DFT results

Cs2LiRh3F12 in R-3m by r²SCAN+SOC → VB spin splitting 0.00 meV, α (VB spin splitting) 0.00 eV Å, SOC-induced conduction-band spin splitting 0.00 meV, CB spin-splitting coefficient α 0.00 eV Å